Relaxed structures from a DFT study of Ga on Si's site near the interface of Si3N4 on the polar faces of Al0.25Ga0.75N

They can include metastable forms and reference structures, such as a clean host or a free molecule. Learned potentials proposed many of the starting structures, and made any amorphous part.

A periodic cell (Al20Ga56H21N146Si49, charge -1), relaxed in r2SCAN:
292
Lattice="11.4786 0 0 -0.4415 11.4701 0 -0.3003 -0.2072 23.7841" pbc="T T T"
H 7.212 10.36 0.04
N 10.2 1.214 0.506
N -0.008 6.614 0.571
N 9.13 4.413 0.681
N 6.982 1.998 0.798
N 6.073 5.064 0.768
N 2.114 8.905 0.838
N 10.557 9.688 0.819
N 4.317 11.109 0.839
N 3.808 2.743 0.869
N 0.719 3.527 0.868
N 3.08 5.819 0.948
N 8.286 7.388 0.928
N 5.228 8.063 0.905
N 1.635 0.427 0.958
N 7.46 10.443 1.017
Ga 8.739 2.504 1.244
Ga 10.12 7.869 1.337
Al 9.246 10.98 1.309
Al 0.397 1.681 1.372
Ga 5.677 3.214 1.388
Ga 10.908 4.869 1.411
Ga 7.816 5.591 1.448
Al 4.743 6.29 1.447
Ga 1.762 7.055 1.361
Al 0.833 10.197 1.41
Ga 6.542 0.303 1.46
Ga 3.354 0.916 1.454
Ga 2.55 4.115 1.468
Ga 6.975 8.652 1.537
Ga 3.889 9.347 1.497
N 9.228 10.943 3.23
N 0.358 1.758 3.284
N 8.788 2.521 3.257
N 10.951 4.848 3.32
N 10.097 7.851 3.294
N 0.86 10.082 3.32
N 6.532 0.22 3.396
N 3.489 0.966 3.396
N 5.659 3.334 3.353
N 2.566 4.068 3.412
N 7.819 5.556 3.37
N 4.817 6.34 3.367
N 1.726 7.12 3.364
N 6.943 8.623 3.447
N 3.893 9.328 3.422
Ga 1.684 0.45 3.921
Ga 10.095 1.247 3.942
Ga 6.997 2.031 3.935
Al 3.035 5.839 3.918
Ga 10.546 9.656 3.924
Ga 3.901 2.767 3.985
Ga 0.798 3.523 3.967
Ga 9.192 4.291 3.954
Al 6.082 5.067 3.968
Ga -0.039 6.614 3.986
Ga 8.327 7.351 3.97
Al 5.214 8.087 4.009
Al 2.134 8.86 3.99
Ga 7.46 10.441 3.968
Ga 4.344 11.152 4.034
N 6.113 5.046 5.85
N 3.004 5.846 5.84
N 1.702 0.462 5.889
N 10.103 1.23 5.892
N 6.996 1.966 5.902
N 3.904 2.756 5.925
N 0.781 3.545 5.917
N 9.256 4.301 5.898
N -0.025 6.558 5.934
N 8.343 7.362 5.903
N 5.201 8.133 5.886
N 2.171 8.853 5.888
N 10.544 9.655 5.871
N 7.434 10.46 5.916
N 4.379 11.133 5.981
Al 6.56 0.218 6.524
Ga 8.771 2.501 6.514
Ga 5.677 3.264 6.531
Ga 2.575 4.052 6.517
Al 10.988 4.8 6.515
Ga 7.881 5.56 6.49
Ga 4.781 6.32 6.504
Al 1.728 7.095 6.48
Ga 10.121 7.877 6.52
Ga 6.99 8.648 6.494
Al 3.902 9.369 6.512
Ga 0.839 10.146 6.541
Ga 9.223 10.917 6.54
Ga 3.462 0.968 6.556
Ga 0.393 1.738 6.554
N 6.561 0.219 8.424
N 11.005 4.78 8.404
N 7.845 5.55 8.42
N 1.741 7.088 8.362
N 6.973 8.627 8.43
N 3.943 9.33 8.395
N 3.442 1.002 8.513
N 0.437 1.696 8.517
N 8.778 2.5 8.451
N 5.648 3.283 8.485
N 2.626 3.999 8.473
N 4.847 6.308 8.456
N 10.125 7.911 8.455
N 0.864 10.188 8.503
N 9.236 10.911 8.485
Ga 9.217 4.31 9.03
Al 6.13 5.03 9.042
Ga -0.029 6.592 9.001
Ga 8.339 7.354 9.003
Al 5.249 8.086 8.994
Ga 4.333 11.139 9.05
Ga 10.11 1.23 9.105
Ga 7.002 2 9.089
Al 3.917 2.754 9.1
Ga 0.856 3.51 9.129
Ga 3.04 5.807 9.069
Ga 2.172 8.853 9.087
Ga 7.452 10.41 9.077
Al 1.739 0.447 9.158
Ga 10.584 9.689 9.19
N 9.217 4.308 10.949
N 6.162 4.998 10.931
N -0.01 6.619 10.91
N 8.38 7.367 10.904
N 5.258 8.077 10.863
N 10.101 1.283 11.04
N 3.931 2.761 10.995
N 2.991 5.827 11.009
N 2.214 8.79 11.037
N 7.465 10.415 11.033
N 4.301 11.055 10.982
N 1.715 0.441 11.064
N 7.071 1.989 11.057
N 0.837 3.481 11.124
N 10.596 9.742 11.197
Ga 10.99 4.856 11.534
Ga 4.811 6.277 11.518
Ga 7.026 8.592 11.528
Al 3.973 9.265 11.533
Ga 6.497 0.174 11.58
Al 0.385 1.683 11.648
Al 8.828 2.569 11.575
Ga 5.697 3.231 11.621
Ga 7.891 5.618 11.597
Al 1.675 7.053 11.605
Ga 10.132 7.89 11.594
Ga 3.493 0.957 11.713
Ga 2.62 4.047 11.771
Ga 9.176 11.013 11.762
Ga 0.994 10.109 11.882
H 0.283 1.435 13.218
H 3.663 1.105 13.272
N 6.163 0.081 13.415
N 9.049 2.922 13.371
N 5.042 6.121 13.407
N 1.384 7.125 13.45
N 7.047 8.278 13.401
N 4.153 8.731 13.421
N 10.83 5.188 13.462
N 8.115 5.755 13.518
N 10.028 7.8 13.477
N 2.952 4.256 13.647
N 9.12 -0.02 13.784
N 5.609 3.179 13.752
H 4.305 9.673 13.819
N 1.676 9.809 13.753
H 0.011 4.504 13.877
Si 9.198 4.543 13.941
H 6.573 3.478 13.951
Si 8.441 7.42 14.014
Si 5.554 7.636 13.987
Si -0.188 6.831 14.122
Si 2.459 8.283 14.122
Si 4.548 4.68 14.169
H 0.461 2.536 14.304
H 9.408 10.939 14.354
Si 7.046 11.225 14.446
Si 5.736 1.412 14.481
Si 8.964 1.705 14.566
N 0.552 3.317 14.964
N 7.376 1.423 15.132
Si 2.147 3.858 15.113
Si 1.068 10.461 15.188
N 1.651 0.716 15.416
N 10.787 10.551 15.548
N 9.23 4.237 15.598
N 3.124 7.571 15.551
N 5.807 7.725 15.698
N 8.522 7.92 15.706
N 4.775 0.583 15.771
N 10.19 1.738 15.797
N 3.331 2.809 15.814
N 6.7 10.258 15.769
N 4.574 4.998 15.888
N -0.399 6.782 15.88
Si 10.655 3.375 16.033
Si 0.005 0.672 16.162
Si 3.102 1.192 16.186
H 9.062 5.014 16.226
N 1.819 5.206 16.194
Si 7.117 8.674 16.296
Si 3.245 6.064 16.368
Si 4.407 8.132 16.503
N 1.49 9.693 16.658
Si 5.384 10.961 16.733
Si 9.833 7.628 16.776
H 6.337 2.296 16.948
Si 4.397 3.579 16.91
Si 0.428 5.724 17.042
N 4.416 9.624 17.234
Si -0.072 10.028 17.152
N 11.038 4.183 17.471
N 5.61 2.556 17.618
H 6.719 6.124 17.684
N 0.024 0.237 17.891
N 2.708 1.333 17.852
N 9.326 6.449 17.929
N 3.839 6.807 17.865
N 10.382 8.905 17.852
N 6.881 0.228 18.034
N 7.166 8.884 18.01
H 2.178 0.555 18.227
N 3.38 4.091 18.199
H 8.78 2.018 18.393
N 0.542 6.693 18.5
Si 7.837 6.05 18.642
Ga 3.469 8.778 18.661
Si 7.451 10.471 18.742
N 9.64 2.169 18.919
Si 2.629 2.701 18.864
Si 9.964 3.867 18.867
Si 5.899 1.355 18.983
N 8.247 4.444 19.141
Si 10.461 0.683 19.229
Si 3.855 5.458 19.153
Si 10.481 6.493 19.224
N 9.053 10.716 19.349
Si 6.46 8.295 19.533
Si 10.142 9.307 19.537
N 1.933 8.756 19.637
N 4.963 0.03 19.813
N 1.19 2.956 19.821
N 5.321 4.788 19.949
N 10.781 4.933 19.941
N 4.812 8.417 19.946
Si 1.482 7.159 19.957
N 3.692 2.314 20.131
N 2.383 5.676 20.125
N 7.371 6.948 20.093
Si 7.022 4.045 20.245
N 9.843 7.763 20.178
N 6.753 9.91 20.207
N 6.38 2.439 20.279
N 2.096 0.287 20.453
Si 0.959 4.566 20.461
Si 3.725 0.714 20.737
Si 4.874 3.288 20.708
N -0.129 9.868 20.717
Si 1.629 10.049 20.712
Si 4.913 9.983 20.707
N 10.965 0.966 21.024
Si 1.098 1.583 20.954
H -0.525 10.708 21.148
Si 8.623 7.401 21.32
N 0.603 7.292 21.529
H 0.12 8.195 21.473
N 3.174 10.027 21.665
Si 7.33 10.158 21.81
N 7.28 4.343 21.999
N 8.393 0.328 22.062
N 0.66 4.797 22.187
N 9.45 6.032 22.241
N 8.195 8.763 22.223
N 4.493 3.68 22.331
N 5.603 10.292 22.317
H 7.582 0.851 22.41
N 4.093 1.01 22.397
Si 9.809 1.282 22.376
N 1.636 2.31 22.435
N 10.049 3.04 22.411
H 5.428 6.181 22.364
Si -0.271 6.2 22.546
Si 8.886 4.405 22.68
Si 5.731 4.802 22.796
Si 3.388 2.455 22.93
Si 0.317 3.338 22.93
Si 4.088 10.907 22.886
H 1.9 8.681 23.602
H 10.206 9.451 23.578
H 7.942 7.342 23.7
H 4.951 7.906 23.668

A periodic cell (Al20Ga56H21N146Si49, charge +1), relaxed in r2SCAN:
292
Lattice="11.4786 0 0 -0.4415 11.4701 0 -0.3003 -0.2072 23.7841" pbc="T T T"
H 7.239 10.337 0.044
N 10.193 1.193 0.478
N 0.027 6.604 0.536
N 9.156 4.403 0.694
N 6.991 1.976 0.773
N 3.844 2.694 0.819
N 0.738 3.509 0.847
N 6.054 5.015 0.754
N 10.556 9.672 0.82
N 1.634 0.407 0.946
N 3.089 5.796 0.927
N 8.285 7.364 0.918
N 5.226 8.043 0.931
N 2.115 8.889 0.878
N 4.307 11.112 0.872
N 7.455 10.425 1.025
Ga 8.736 2.495 1.256
Ga 10.124 7.847 1.325
Al 9.243 10.958 1.314
Al 0.397 1.666 1.363
Ga 5.69 3.178 1.408
Ga 2.576 4.088 1.444
Ga 10.94 4.863 1.409
Ga 7.81 5.571 1.439
Ga 1.779 7.04 1.37
Al 0.832 10.178 1.427
Ga 6.543 0.292 1.472
Ga 3.339 0.901 1.488
Al 4.741 6.269 1.454
Ga 3.884 9.326 1.534
Ga 6.974 8.628 1.552
N 9.217 10.935 3.23
N 0.347 1.75 3.272
N 8.778 2.514 3.255
N 10.952 4.841 3.314
N 10.091 7.838 3.284
N 0.848 10.077 3.333
N 6.524 0.215 3.401
N 3.475 0.961 3.412
N 5.653 3.319 3.357
N 2.568 4.052 3.391
N 7.807 5.544 3.36
N 4.809 6.327 3.371
N 1.724 7.106 3.369
N 3.888 9.322 3.449
N 6.936 8.614 3.457
Ga 1.666 0.443 3.934
Ga 10.085 1.239 3.941
Al 3.028 5.825 3.923
Ga 10.532 9.644 3.926
Ga 6.991 2.02 3.952
Ga 3.893 2.761 3.997
Ga 0.795 3.516 3.96
Ga 9.187 4.288 3.95
Al 6.074 5.057 3.975
Ga -0.046 6.606 3.986
Ga 8.32 7.339 3.97
Al 5.207 8.075 4.021
Al 2.122 8.851 3.998
Ga 7.449 10.432 3.978
Ga 4.336 11.147 4.046
N 2.986 5.842 5.845
N 1.679 0.465 5.896
N 10.082 1.231 5.89
N 6.977 1.964 5.914
N 3.886 2.759 5.933
N 0.763 3.549 5.912
N 9.238 4.303 5.898
N 6.095 5.044 5.858
N -0.048 6.559 5.935
N 8.321 7.358 5.905
N 5.182 8.128 5.897
N 2.15 8.851 5.897
N 10.517 9.651 5.875
N 7.41 10.457 5.925
N 4.36 11.135 5.99
Al 6.538 0.217 6.534
Ga 0.369 1.746 6.546
Ga 8.752 2.505 6.515
Ga 5.658 3.265 6.539
Ga 2.555 4.053 6.52
Al 10.967 4.803 6.515
Ga 7.861 5.56 6.497
Ga 4.761 6.319 6.513
Al 1.704 7.092 6.478
Ga 10.095 7.872 6.521
Ga 6.969 8.643 6.501
Al 3.882 9.369 6.514
Ga 0.813 10.146 6.533
Ga 9.197 10.919 6.537
Ga 3.444 0.97 6.555
N 6.529 0.224 8.438
N 10.974 4.793 8.413
N 7.814 5.559 8.434
N 1.704 7.091 8.364
N 6.937 8.63 8.444
N 3.913 9.339 8.401
N 3.416 1.011 8.512
N 0.401 1.715 8.51
N 8.748 2.51 8.457
N 5.622 3.291 8.497
N 2.596 4.009 8.481
N 4.814 6.32 8.472
N 10.081 7.91 8.462
N 0.827 10.198 8.5
N 9.196 10.922 8.487
Ga 9.184 4.319 9.031
Al 6.096 5.041 9.047
Ga -0.065 6.606 9.009
Ga 8.296 7.362 9.021
Al 5.213 8.099 9.008
Al 1.704 0.47 9.125
Ga 10.08 1.241 9.096
Ga 6.975 2.006 9.09
Al 3.887 2.763 9.095
Ga 0.826 3.524 9.124
Ga 3.005 5.819 9.07
Ga 2.137 8.859 9.06
Ga 7.415 10.411 9.079
Ga 4.299 11.147 9.052
Ga 10.538 9.69 9.157
N 6.114 5.018 10.945
N -0.059 6.65 10.933
N 8.312 7.383 10.938
N 5.2 8.106 10.893
N 1.675 0.482 11.029
N 10.069 1.298 11.043
N 3.895 2.777 10.998
N 9.177 4.32 10.96
N 2.945 5.855 11.018
N 2.157 8.811 11.014
N 7.42 10.415 11.048
N 4.258 11.07 10.999
N 7.039 1.996 11.069
N 0.804 3.507 11.133
N 10.534 9.748 11.17
Ga 10.95 4.876 11.521
Ga 4.765 6.302 11.521
Al 3.899 9.285 11.533
Ga 6.46 0.181 11.578
Al 0.353 1.712 11.635
Al 8.796 2.58 11.577
Ga 5.662 3.245 11.604
Ga 7.844 5.621 11.6
Al 1.634 7.084 11.611
Ga 10.063 7.909 11.606
Ga 6.959 8.604 11.573
Ga 3.452 0.977 11.698
Ga 0.913 10.153 11.734
Ga 9.133 11.024 11.716
Ga 2.595 4.071 11.757
H 0.285 1.462 13.221
H 3.63 1.119 13.266
N 6.161 0.082 13.431
N 9.043 2.924 13.385
N 4.985 6.177 13.418
N 10.789 5.227 13.458
N 8.054 5.742 13.534
N 1.334 7.206 13.482
N 9.922 7.833 13.511
N 6.931 8.304 13.48
N 4 8.746 13.478
N 2.959 4.312 13.635
N 1.558 9.946 13.598
N 9.095 -0.021 13.799
N 5.611 3.203 13.752
H 6.577 3.514 13.921
H -0.005 4.567 13.861
Si 9.169 4.554 13.946
H 4.195 9.68 13.876
Si 8.33 7.408 14.041
Si 5.403 7.69 14.041
Si -0.258 6.876 14.103
Si 2.288 8.464 14.124
Si 4.543 4.739 14.171
H 0.512 2.628 14.271
H 9.374 10.905 14.31
Si 5.757 1.439 14.448
Si 7.026 11.201 14.478
Si 8.968 1.699 14.563
N 0.595 3.385 14.965
Si 1.008 10.622 14.986
Si 2.187 3.951 15.098
N 7.383 1.416 15.157
N 1.62 0.772 15.45
N 10.837 10.541 15.548
N 9.247 4.245 15.61
N 3.372 2.799 15.727
N 4.794 0.633 15.771
N 10.214 1.759 15.809
N 5.426 7.835 15.753
N 8.347 7.831 15.765
N 6.684 10.268 15.843
N 4.671 4.974 15.897
N -0.412 6.835 15.857
N 2.456 8.479 15.896
Si 10.698 3.419 16.017
Si 3.139 1.205 16.112
Si -0.015 0.678 16.189
H 9.087 5.025 16.237
N 1.952 5.324 16.219
Si 6.901 8.612 16.332
N 1.639 9.668 16.42
H 6.664 2.394 16.701
Si 4.605 3.486 16.729
Si 9.761 7.602 16.749
Si 4.049 8.204 16.741
Si 5.374 11.013 16.761
Si 0.5 5.815 16.998
Si 3.423 5.467 17.052
Si -0.066 9.955 17.088
N 4.368 9.755 17.316
N 5.962 2.722 17.379
N -0.348 4.231 17.438
H 6.846 6.04 17.648
N 2.758 1.152 17.823
N 10.381 8.892 17.809
N 0.136 0.151 17.886
H 1.8 0.771 17.944
N 9.433 6.431 17.934
N 3.88 6.847 17.925
N 3.572 4.013 18.036
N 7.002 8.835 18.04
H 9.115 2.06 18.065
N 6.729 0.274 18.169
N 0.629 6.779 18.457
Ga 3.008 10.162 18.47
Si 7.954 6.023 18.62
Si 6.085 1.764 18.805
N 9.799 2.17 18.815
Si 2.872 2.641 18.755
Si 7.321 10.431 18.82
Si 10.114 3.889 18.873
Si 10.475 0.652 19.243
N 8.432 4.478 19.216
Si 10.597 6.499 19.239
N 8.999 10.722 19.274
Si 10.099 9.313 19.515
Si 6.465 8.182 19.612
N 2.011 8.935 19.571
N 4.265 2.037 19.681
Si 4.219 6.276 19.655
Si 1.576 7.298 19.846
N 1.607 2.983 19.885
N 11.024 4.925 19.904
N 4.16 10.753 19.897
N 5.41 4.907 19.985
N 7.463 6.857 20.076
N 6.583 2.606 20.209
N 2.558 5.868 20.152
N 9.871 7.763 20.158
N 4.851 7.851 20.216
N 6.732 9.743 20.234
Si 7.167 4.224 20.324
N 2.17 0.273 20.493
Si 1.224 4.636 20.475
Si 3.865 0.585 20.614
Si 5.001 3.333 20.586
N -0.184 9.905 20.703
Si 1.568 10.024 20.843
N 10.997 1.011 20.962
Si 1.174 1.576 20.952
Si 4.436 9.408 20.969
H -0.588 10.73 21.149
Si 8.676 7.352 21.328
N 0.648 7.315 21.433
H 0.077 8.162 21.41
Si 7.211 10.027 21.825
N 2.927 9.684 22.012
N 8.348 0.231 22.058
N 7.318 4.407 22.065
N 4.488 3.575 22.194
N 0.793 4.785 22.179
N 9.547 5.992 22.193
N 8.156 8.67 22.24
N 4.159 0.897 22.277
N 5.436 10.005 22.333
H 7.566 0.78 22.441
Si 9.779 1.251 22.388
N 1.673 2.257 22.444
N 10.078 3.028 22.392
H 5.325 6.111 22.376
Si -0.172 6.19 22.508
Si 8.941 4.404 22.716
Si 5.707 4.752 22.795
Si 3.431 2.345 22.895
Si 0.365 3.327 22.913
Si 4.004 10.787 22.943
H 1.946 8.708 23.643
H 10.22 9.444 23.579
H 7.925 7.356 23.693
H 4.949 7.917 23.697

A periodic cell (Al20Ga56H21N146Si49, charge +1), relaxed in r2SCAN:
292
Lattice="11.4786 0 0 -0.4415 11.4701 0 -0.3003 -0.2072 23.7841" pbc="T T T"
H 7.238 10.33 0.021
N 10.199 1.197 0.477
N 0.023 6.604 0.588
N 9.165 4.401 0.688
N 6.99 1.978 0.78
N 3.835 2.723 0.838
N 6.085 5.028 0.767
N 2.123 8.893 0.842
N 10.563 9.672 0.818
N 4.314 11.089 0.796
N 1.64 0.415 0.949
N 0.744 3.51 0.853
N 3.093 5.803 0.949
N 8.299 7.369 0.916
N 5.238 8.043 0.905
N 7.466 10.422 1.001
Ga 8.739 2.492 1.251
Ga 10.129 7.856 1.349
Al 9.248 10.962 1.309
Ga 6.543 0.281 1.442
Ga 3.365 0.899 1.443
Al 0.4 1.672 1.365
Ga 5.692 3.189 1.403
Ga 10.939 4.852 1.425
Al 4.762 6.272 1.45
Ga 1.783 7.049 1.389
Al 0.838 10.181 1.412
Ga 2.574 4.091 1.464
Ga 7.831 5.572 1.45
Ga 6.982 8.633 1.539
Ga 3.9 9.333 1.496
N 9.227 10.935 3.226
N 0.359 1.749 3.275
N 8.79 2.512 3.254
N 10.961 4.838 3.328
N 10.1 7.841 3.299
N 0.861 10.075 3.32
N 6.53 0.208 3.38
N 3.49 0.956 3.385
N 5.663 3.32 3.357
N 2.575 4.057 3.406
N 7.823 5.546 3.369
N 4.82 6.328 3.368
N 1.735 7.11 3.375
N 6.946 8.612 3.446
N 3.896 9.321 3.419
Ga 1.685 0.442 3.924
Ga 10.096 1.237 3.942
Ga 6.998 2.014 3.938
Al 3.041 5.828 3.932
Ga 10.546 9.65 3.93
Ga 3.904 2.754 3.989
Ga 0.804 3.512 3.972
Ga 9.197 4.283 3.959
Al 6.085 5.057 3.974
Ga -0.036 6.606 3.995
Ga 8.328 7.342 3.978
Al 5.215 8.079 4.011
Al 2.137 8.857 3.996
Ga 7.457 10.432 3.968
Ga 4.344 11.143 4.034
N 1.695 0.46 5.892
N 10.098 1.228 5.893
N 6.989 1.959 5.904
N 3.897 2.752 5.929
N 0.777 3.543 5.923
N 9.251 4.3 5.904
N 6.106 5.043 5.857
N 2.999 5.843 5.852
N -0.03 6.559 5.943
N 8.335 7.36 5.911
N 5.192 8.129 5.889
N 2.164 8.852 5.896
N 10.537 9.653 5.878
N 7.425 10.455 5.918
N 4.37 11.13 5.983
Al 6.55 0.213 6.527
Ga 8.764 2.499 6.512
Ga 5.671 3.26 6.533
Ga 2.571 4.05 6.523
Al 10.983 4.801 6.52
Ga 7.873 5.559 6.496
Ga 4.776 6.321 6.514
Al 1.722 7.096 6.49
Ga 10.113 7.875 6.527
Ga 6.978 8.644 6.499
Al 3.894 9.366 6.519
Ga 0.832 10.145 6.546
Ga 9.213 10.917 6.539
Ga 3.455 0.964 6.56
Ga 0.386 1.737 6.556
N 6.541 0.217 8.431
N 10.995 4.791 8.415
N 7.828 5.557 8.431
N 1.728 7.096 8.379
N 6.948 8.627 8.442
N 3.925 9.33 8.408
N 3.426 1.004 8.522
N 0.423 1.703 8.526
N 8.762 2.504 8.453
N 5.634 3.286 8.492
N 2.615 4.007 8.484
N 4.83 6.316 8.473
N 10.107 7.914 8.468
N 0.849 10.194 8.518
N 9.216 10.918 8.49
Ga 9.202 4.314 9.019
Al 6.109 5.035 9.045
Ga -0.041 6.605 9.014
Ga 8.317 7.364 9.009
Al 5.227 8.092 9.019
Ga 10.094 1.238 9.104
Ga 6.986 1.999 9.083
Al 3.902 2.757 9.096
Ga 0.844 3.518 9.125
Ga 3.026 5.815 9.079
Ga 2.156 8.86 9.099
Ga 7.433 10.408 9.075
Ga 4.313 11.137 9.053
Al 1.722 0.456 9.163
Ga 10.562 9.695 9.181
N 9.197 4.319 10.943
N 6.13 5.007 10.942
N -0.022 6.647 10.938
N 8.345 7.386 10.92
N 5.217 8.087 10.905
N 10.08 1.305 11.047
N 3.908 2.765 11.001
N 2.972 5.842 11.033
N 7.439 10.411 11.036
N 4.269 11.053 10.994
N 1.694 0.46 11.09
N 7.046 1.983 11.057
N 0.825 3.502 11.132
N 2.182 8.808 11.067
N 10.561 9.758 11.2
Ga 10.968 4.872 11.511
Ga 4.79 6.28 11.548
Ga 6.473 0.166 11.567
Al 0.36 1.712 11.649
Al 8.794 2.585 11.565
Ga 5.679 3.233 11.611
Ga 7.865 5.625 11.567
Al 1.668 7.071 11.64
Ga 10.097 7.909 11.592
Ga 6.984 8.601 11.557
Al 3.934 9.272 11.578
Ga 3.484 0.966 11.703
Ga 9.139 11.035 11.743
Ga 2.614 4.059 11.758
Ga 0.942 10.122 11.849
H 0.253 1.526 13.234
H 3.748 1.126 13.282
N 6.117 0.005 13.403
N 8.95 2.962 13.371
N 10.791 5.21 13.444
N 6.97 8.286 13.449
N 8.066 5.774 13.489
N 4.999 6.121 13.457
N 1.392 7.14 13.515
N 9.983 7.82 13.494
N 4.058 8.714 13.521
N 5.592 3.151 13.723
N 2.98 4.272 13.659
N 9.05 0.026 13.757
N 1.536 9.813 13.79
H 6.569 3.399 13.926
H -0.018 4.541 13.853
Si 9.147 4.576 13.924
H 4.256 9.649 13.916
Si 8.382 7.417 14.002
Si -0.218 6.845 14.099
Si 5.476 7.638 14.057
Si 4.59 4.659 14.216
Si 2.387 8.347 14.244
H 0.445 2.656 14.269
H 9.353 11.011 14.335
Si 5.644 1.349 14.413
Si 7.003 11.191 14.444
Si 8.859 1.731 14.537
N 0.558 3.387 14.99
N 7.282 1.394 15.119
Si 2.174 3.894 15.112
Si 0.842 10.52 15.127
N 1.546 0.727 15.397
N 10.587 10.695 15.481
N 9.211 4.341 15.596
N 3.339 2.727 15.713
N 8.447 7.835 15.715
N 4.707 0.499 15.757
N 10.102 1.855 15.751
N 5.656 7.678 15.765
N 6.69 10.207 15.768
N -0.368 6.804 15.865
N 2.832 7.958 15.9
Si 10.615 3.463 16.011
N 4.724 4.822 15.953
Si -0.094 0.821 16.114
Si 3.037 1.14 16.14
H 9.044 5.134 16.198
N 1.969 5.26 16.223
Si 7.018 8.594 16.288
Si 9.79 7.588 16.74
N 1.119 9.862 16.708
Si 5.366 10.904 16.739
Si 4.515 3.339 16.839
Si 4.321 8.038 16.764
H 6.424 2.09 16.939
Si 3.465 5.419 17.043
Si 0.497 5.719 16.978
Si -0.488 10.21 17.105
N 4.396 9.633 17.332
N -0.378 4.207 17.453
N 5.661 2.337 17.577
Ga 1.811 8.441 17.588
H 6.859 6.053 17.69
N -0.179 0.326 17.839
N 2.612 1.34 17.788
N 10.215 8.931 17.813
N 9.444 6.429 17.938
N 6.891 0.151 18.041
N 3.468 4.018 18.048
N 3.989 6.752 17.956
N 7.081 8.781 18.011
H 2.137 0.557 18.215
N 0.71 6.833 18.375
H 8.749 2.191 18.577
Si 7.969 6.008 18.657
Si 7.388 10.373 18.749
Si 2.668 2.723 18.794
Si 10.101 3.919 18.914
Si 5.915 1.264 19.023
N 9.676 2.244 18.993
N 8.395 4.452 19.224
Si 10.636 6.576 19.183
Si 10.371 0.707 19.275
N 8.985 10.695 19.387
N 2.072 8.755 19.477
Si 10.118 9.326 19.546
Si 6.511 8.138 19.58
Si 4.272 6.3 19.674
N 4.997 -0.064 19.837
N 1.3 3.016 19.834
N 11.024 5.049 19.875
N 3.823 2.3 19.971
N 5.428 4.922 19.994
N 7.535 6.888 20.096
Si 1.641 7.253 20.103
N 4.905 7.929 20.139
N 6.404 2.503 20.2
N 2.578 5.825 20.23
N 9.96 7.77 20.182
N 6.652 9.761 20.183
Si 7.124 4.065 20.296
N 2.151 0.311 20.386
Si 1.15 4.63 20.507
Si 1.699 10.057 20.545
Si 4.892 3.39 20.6
N -0.06 9.909 20.563
Si 3.784 0.741 20.668
Si 4.786 9.745 20.689
Si 1.133 1.588 20.925
N 10.99 0.953 21.003
H -0.424 10.755 21.02
Si 8.732 7.374 21.325
H 0.176 8.244 21.524
N 0.695 7.364 21.601
N 3.158 9.903 21.605
Si 7.283 10.099 21.78
N 8.372 0.29 22.02
N 7.341 4.322 22.035
N 0.752 4.81 22.206
N 9.544 6.012 22.224
N 8.246 8.755 22.164
N 4.097 0.963 22.341
N 4.505 3.663 22.256
N 5.558 10.156 22.282
H 7.574 0.816 22.399
Si 9.807 1.257 22.382
N 1.672 2.294 22.408
N 10.1 3.034 22.383
H 5.477 6.148 22.391
Si -0.193 6.205 22.582
Si 8.947 4.393 22.701
Si 5.762 4.758 22.802
Si 4.079 10.849 22.839
Si 3.431 2.423 22.904
Si 0.361 3.331 22.917
H 1.901 8.66 23.606
H 10.204 9.437 23.578
H 7.947 7.314 23.689
H 4.967 7.897 23.668
